Simulation summary

Compound; Symmetry; Functional; Average Se-site bond length (2 nearest neighbors) [angstrom]
Rb2AuCuSe2; C2/m; hybrid DFT (HSE06); 2.372